The neutral Se self-interstitial in Sc₂TeSe in R3̄m (28 atoms/cell) was studied in PBEsol, where its DOS within ~0.4 eV of EF equals 0.557 states/eV per atom. Within r2SCAN+SOC, a Si substitutional on C (site 1 of 3) in Ti₄MoC₅ in R3̄m (1/20 substitution) is found to have a DOS within ~0.4 eV of EF of 0.266 states/eV per atom. Within r²SCAN, Ba2ZrTaO6 in Fm-3m is found to have a DOS within ~0.4 eV of EF of 0.200 states/eV per atom, a polycrystalline shear modulus in the Voigt-Reuss-Hill approximation of 95.45 GPa, a Hill Young's modulus EH of 242.7 GPa, an E_mix (ref. BaTaO₃ and BaZrO₃, both Pm3̄m) of -4.431 meV per atom, a Poisson's ratio (Hill) of 0.272 and a vL (polycrystal) of 6.380 km/s. Within r²SCAN, a neutral vacancy on the Ni sublattice (next to 5 Al, 3 Hf and 6 Ni) in HfNi₄Al₃ in R3̄m (32 atoms/cell) is found to have a DOS within ~0.4 eV of EF of 0.491 states/eV per atom. A Ge substitutional on Si (site 1 of 3) in La₂Pt₃AgSi₄ in P4̄m2 (x_Ge = 12.5%) was studied in vdW-DF3-opt2, where its DOS within ~0.4 eV of EF equals 0.435 states/eV per atom. Within r²SCAN, Sr₃Cr₂O₈ in R3̄m is found to have a DOS within ~0.4 eV of EF of 0.380 states/eV per atom, a spin polarization around the Fermi energy of 100 % and a largest local magnetic moment (spin contribution) of 0.857 μ_B. Y₂IrPt₃Al₄ in P4̄m2 was studied in LDA, where its DOS within ~0.4 eV of EF equals 0.550 states/eV per atom. Within HSE12s, a Ge substitutional on Al (site 3 of 5) in Sr₂MgAl₇ in P4̄m2 (1/28 substitution) is found to have a DOS within ~0.4 eV of EF of 0.213 states/eV per atom. A nanosheet of Hf₂TaSe₆ was studied in r2SCAN+SOC (remark: doubtful), where its DOS within ~0.4 eV of EF equals 0.375 states/eV per atom. Within PBEsol, the neutral Au interstitial in rock salt indium arsenide in Fm3̄m (32 atoms/cell) is found to have a DOS within ~0.4 eV of EF of 0.476 states/eV per atom. A neutral La vacancy in LaYZnAl in F-43m (32-atom cell) was studied in PBEsol, where its DOS within ~0.4 eV of EF equals 0.814 states/eV per atom. Within r²SCAN, BaSrAu2P2 in I-4m2 is found to have a DOS within ~0.4 eV of EF of 0.211 states/eV per atom. Within r²SCAN, a N substitutional on C in Hf₂Ru₆C in Fm3̄m (1/4 substitution) is found to have a DOS within ~0.4 eV of EF of 0.884 states/eV per atom. HfPtAl in P-62c was studied in HSEsol, where its DOS within ~0.4 eV of EF equals 0.282 states/eV per atom. Within PBEsol, a neutral C interstitial in Y3O in P6322 (24-atom cell) is found to have a DOS within ~0.4 eV of EF of 1.059 states/eV per atom. Within r²SCAN, ZrTi₆Ge₄ in C2/m is found to have a DOS within ~0.4 eV of EF of 0.902 states/eV per atom.